IrNiO6Sr2 (I4/m)
functional: r2SCAN+rVV10
net magnetic moment: 0.50 μB/atom